At the PBEsol level, MnRu2As (P4/mmm) (spins up-up-down) shows an electronic DOS in a window of about ±0.4 eV centered on the Fermi energy of 0.720 states/eV per atom, a spin polarization ratio near the Fermi energy of 9.18 % and a max. atomic spin moment m$_{s}$ of 3.221 Bohr magnetons.

At the PBEsol level, orthorhombic InCuSbS$_{4}$ (No. 74) shows an electronic DOS in a window of about ±0.4 eV centered on the Fermi energy of 0.293 states/eV per atom, a G$_{H}$ of 27.82 GPa, an E$_{VRH}$ of 74.61 GPa, a Voigt-Reuss-Hill Poisson ratio ν$_{VRH}$ of 0.341, a longitudinal sound speed in the polycrystalline material of 4.860 km/s and a polycrystalline shear wave velocity of 2.387 km/s.

At the PBEsol level, triclinic hafnium niobium carbide (Hf$_{2}$Nb$_{7}$C$_{6}$) (No. 1) shows an electronic DOS in a window of about ±0.4 eV centered on the Fermi energy of 0.342 states/eV per atom.

According to rVV10, triclinic Co-Rh-Ni compound Co$_{2}$Rh$_{4}$Ni$_{5}$ (No. 2) has an electronic DOS in a window of about ±0.4 eV centered on the Fermi energy of 1.491 states/eV per atom, a spin polarization ratio near the Fermi energy of -19.12 % and a max. atomic spin moment m$_{s}$ of 1.680 Bohr magnetons.